DFT results

LDA gives intermetallic CuAl in P-6m2 an electronic density of states near the Fermi level (within about 0.2 eV) of 0.275 states/eV per atom and an avg. Fermi velocity v_F of 11.48 10⁵ m/s.
GGA-PBEsol predicts that Ba3Sr3Pb2SbGe3 in C2 ((010) biaxial strain, ε = -1%) has an electronic density of states near the Fermi level (within about 0.4 eV) of 0.541 states/eV per atom, a strain energy per atom of 1.559 meV/atom and an average in-plane stress (tensile positive) of -0.771 GPa.